DFT results

1. ZnGaInO4, O PKA, layered, Ga/Zn-ordered structure, axes b < a < c, bonded to 2 Ga and 2 Zn, 182-atom cell at 0 K, kicked along [0.39 -1 -0.17], 62° from pointing at a bonded neighbour, on a line that passes 0.5 Å from the O atom 4.2 Å ahead: r²SCAN molecular dynamics (remark: not checked against measurements) total formation energy of the relaxed defects left by a recoil of 14.3 eV 6.19 eV
2. SiC (F-43m), C PKA, bonded to 4 Si, 184-atom cell at 0 K, kicked along [-0.2 -1 -0.57], 29° from pointing at a bonded neighbour, on a line that passes 0.9 Å from the Si atom 1.6 Å ahead, one trajectory after a recoil of 35.7 eV: PBEsol on r²SCAN geometries (remark: not checked against measurements) stored energy of the relaxed damage 5.76 eV
3. GaP (F-43m), recoiling P atom, bonded to 4 Ga, 144-atom cell at 0 K, kicked about 3° off [-1-1-1], 3° from pointing at a bonded neighbour, on a line that passes 0.1 Å from the Ga atom 2.4 Å ahead, one trajectory after a recoil of 14.3 eV: r²SCAN (remark: not checked against measurements) stored energy of the relaxed damage 6.43 eV
4. SiO2, Si PKA, α-quartz structure, bonded to 4 O, 180-atom cell at 0 K, kicked along [-0.41 0.18 0.24 -1], 51° from pointing at a bonded neighbour, on a line that passes 1.2 Å from the O atom 1.1 Å ahead, one trajectory after a recoil of 32.6 eV: HSE06 on r²SCAN geometries (remark: not checked against measurements) stored energy of the relaxed damage 9.93 eV
5. Sb2Te3, Te PKA, tetradymite structure, bonded to 3 Sb, 140-atom cell at 0 K, at r2SCAN+rVV10's lattice, kicked along [0.68 -1 0.32 0.05], 28° from pointing at a bonded neighbour, on a line that passes 1.2 Å from the Te atom 4.1 Å ahead: r²SCAN molecular dynamics (remark: not checked against measurements) total formation energy of the relaxed defects left by a recoil of 18.8 eV 3.39 eV, total formation energy of the relaxed defects left by a recoil of 20.6 eV 3.32 eV
6. BN (F-43m), recoiling N atom, bonded to 4 B, 184-atom cell at 0 K, kicked about 3° off [110], 33° from pointing at a bonded neighbour, on a line that passes 0.1 Å from the N atom 2.5 Å ahead: r²SCAN molecular dynamics (remark: not checked against measurements) total formation energy of the relaxed defects left by a recoil of 29.7 eV 14.58 eV
7. InP (F-43m), P PKA, bonded to 4 In, 144-atom cell at 0 K, kicked along [-0.08 -1 -0.75], 33° from pointing at a bonded neighbour, on a line that passes 0.7 Å from the P atom 4.1 Å ahead, one trajectory after a recoil of 15.7 eV: PBEsol on r²SCAN geometries (remark: not checked against measurements) stored energy of the relaxed damage 3.29 eV
8. GaSb (F-43m), Ga PKA, bonded to 4 Sb, 144-atom cell at 0 K, kicked about 3° off [111], 3° from pointing at a bonded neighbour, on a line that passes 0.1 Å from the Sb atom 2.6 Å ahead, one trajectory after a recoil of 14.3 eV: r²SCAN (remark: not checked against measurements) stored energy of the relaxed damage 4.07 eV